According to DFT (PBEsol), an isolated sheet of GeS has a m_e* of 0.17 m_0. According to PBE+D3(BJ), AuSbS2 in #99 (uniaxially strained by +1.2% along [110]) has a mean transverse normal strain of -0.404 %. According to EAM (force field), Fe2Au3Ni3 in Pmmm has a cell volume per atom of 13.4 Å³ per atom. According to SevenNet-0 (machine-learned potential), CoHgPb4 in #97 has an elastic tensor component C44 of 3.33 GPa, a Poisson's ratio (Voigt–Reuss–Hill average) of 0.442, a longitudinal wave velocity of the polycrystalline aggregate of 2.214 km/s, a transverse elastic wave velocity in the polycrystal of 0.715 km/s and a Debye characteristic temperature from elastic data of 81.89 K. According to DFT (PBE), Sr2TiPbO6 in Amm2 (at 12 GPa) (remark: doubtful) has a reciprocal of the direction-averaged inverse hole effective mass of 1.025 m_0. At the rVV10 level, GeS2 in #72 (+2.4% biaxial strain parallel to (001)) shows a reciprocal of the direction-averaged inverse hole effective mass of 1.900 m_0, a strain energy of 2.349 meV atom⁻¹ and a direction-averaged in-plane stress σ_ip (positive for tension) of 0.558 GPa. According to DFT (PBE), CoZn in #187 (+1.5% biaxial strain parallel to (0001)) has a near-Fermi-level density of states (DOS, window half-width ≈ 0.2 eV) of 1.151 states/eV per atom, an average v_F of 2.537 10⁵ m/s, a degree of spin polarisation around E_F of -68.09 %, a maximum local spin moment of 1.436 μB, a strain energy of 4.730 meV atom⁻¹ and a direction-averaged in-plane stress σ_ip (positive for tension) of 3.900 GPa. According to SevenNet-0 (machine-learned potential), Ni3Si5As in #156 has an enthalpy of formation of -0.34 eV/atom. According to PBE+U, NiZnTi2O6 in #146 has a maximum local spin moment of 1.785 μB. According to MACE-MPA-0 (machine-learned potential), TiWTe8 in #89 has an elastic tensor component C44 of 17.94 GPa. According to rev-vdW-DF2, Mg2CdPbO4 in #99 (remark: doubtful: the gap is so narrow that the bands may be inverted) has a reciprocal of the direction-averaged inverse hole effective mass of 1.282 m_0. At the HSE06@PBE level, Ba2LaTaO6 in C2/m (+2% biaxial strain in the (001) plane) shows a theoretical lowest direct band-gap energy E_dir of 5.505 eV. At the HSEsol level, GaS in #194 shows a theoretical bandgap energy of 0.00 eV. As measured, GaS (phase not stated) has a band gap of 2.5 eV (indirect, bulk). At the SevenNet-l3i5 (machine-learned potential) level, Cd4SSeTe2 in P4/mmm shows a G_H of 23.50 GPa, an aggregate Young's modulus Y (VRH) of 62.13 GPa, an elastic tensor component C11 of 89.73 GPa, an elastic tensor component C12 of 44.91 GPa, an elastic tensor component C13 of 39.80 GPa and an elastic tensor component C33 of 94.88 GPa. According to DFT (LDA), HfGeO4 in #65 has a compression modulus of 245 GPa. As measured, HfGeO4 (I41/a) has a bulk modulus of 242 GPa. According to DFT (r2SCAN), ZrTi2NbSi8 in Pm (+2% uniaxial strain along [100], other dimensions held) has an average nearest-neighbour interatomic distance of 2.530 Å, a shortest Nb–neighbor distance in the first coordination shell of 2.671 Å and a distance from niobium to the furthest atom in its first coordination sphere of 2.939 Å.